Computed values

compound & symmetry & case & method & result \\
\hline
VPd8Pt2 & C2/m & - & r2SCAN & average volume per atom 14.8 Å^3/atom \\
half-Heusler TiIrSn & - & - & r2SCAN & average volume per atom 19.6 Å^3/atom \\
Ba2LaNbO6 & I4/m & - & r2SCAN & electron effective mass mn* (density of states) 2.0 m_e; effective density of states at the conduction band edge at 300 K 7.1e+19 cm^-3; energy separation to the next conduction band 0.48 eV; hole effective mass mh* 2.5 m_e; hole density-of-states effective mass 6.0 m_e; valence-band effective DOS at 300 K 3.7e+20 cm^-3 \\
Ca5AuSi2 & I4/mcm & - & r2SCAN & average Bader volume of Ca 16.7 Å³; average Bader volume of Au 58.1 Å³; average Bader volume of Si 38.2 Å³ \\
RbSrVSe4 & P2_1/m & - & r2SCAN with spin–orbit coupling & spin splitting of the valence band 0.00 meV; linear-in-k valence-band spin-splitting parameter 0.00 eV Å; spin splitting ΔCB 0.00 meV; linear spin-splitting coefficient of the conduction band 0.00 eV Å \\
C16H24CoN6O12 & P-1 & - & r2SCAN+rVV10 shifted to the HSE06 gap & RI at 589 nm (vibration direction 42° from b) 1.46; refractive index at 589 nm in a direction 34° from the a axis 1.73; n (λ = 589 nm, E at 21° to c) 1.80 \\
HfRuIrIn & F-43m & Mössbauer hyperfine parameters of 99Ru & r2SCAN & Ru isomer shift relative to Ru metal -0.57 mm/s; electric quadrupole interaction parameter eQV_zz for ruthenium 0.00 mm/s \\
SrCo2F6 & P-31m & - & r2SCAN+U & Co 3d orbital occupancy per atom 7.1; centre of gravity of the occupied Co 3d states with respect to the top of the valence band -2.13 eV; F 2p orbital occupancy per atom 5.8; centre of gravity of the occupied F 2p states with respect to the top of the valence band -3.91 eV \\
Sc2PdSe & Cmcm & - & r2SCAN & unscreened Drude plasma frequency ħω_p 3.50 eV; minimum unscreened plasma energy over polarizations 1.90 eV; lowest-energy plasmon 10.62 eV; solar absorptance of an opaque sample 52 %; light transmittance τv of a 10 nm layer 45 %; spectral extent of optical hyperbolicity 0.00 eV \\
Sc3Au4Si4 & Immm & - & r2SCAN & formation energy -0.63 eV per atom \\
Ca8N & Fm-3m & - & r2SCAN & imaginary part of the interband dielectric function at 0.5 eV 76; imaginary part of the interband dielectric function at 0.75 eV 46; imaginary part of the interband dielectric function at 1 eV 15; imaginary part of the interband dielectric function at 1.25 eV 8.8; imaginary part of the interband dielectric function at 1.5 eV 8.2; imaginary part of the interband dielectric function at 2 eV 4.3 \\
Hf2ZrNi4Bi4 & I-42m & - & r2SCAN shifted to the HSE06 gap & n(E ⊥ c) at 589 nm 5.12; refractive index for 589 nm light polarised parallel to the c-axis 4.64 \\
RbAg2PSe3S & Cm & - & HSE06 & calculated Eg^dir 2.14 eV; calculated fundamental gap including spin–orbit effects 1.62 eV \\
YMg2S3 & P-3m1 & - & r2SCAN & Vzz at the Y nucleus -1.77 ×10²¹ V/m²; (Vxx − Vyy)/Vzz at the Y site 0.00; Vzz at the Mg nucleus 0.07 ×10²¹ V/m²; (Vxx − Vyy)/Vzz at the Mg site 0.00; modulus of the magnesium nuclear quadrupole coupling e²Qq/h 0.343 MHz; highest nuclear quadrupole resonance frequency of magnesium 0.103 MHz \\
TiPdPtCu & I-4m2 & - & r2SCAN & small-sphere absorption in water over the 400–700 nm range 9.4 μm²/μm³; small-sphere absorption in water over the 700–1350 nm range 3.5 μm²/μm³ \\
YAgTeSe & P21 & - & r2SCAN+rVV10 & elastic constant C44 40.1 GPa; elastic constant C55 28.5 GPa; elastic constant C66 28.9 GPa; elastic constant C15 -0.5 GPa; elastic constant C25 2.7 GPa; elastic constant C35 -3.5 GPa \\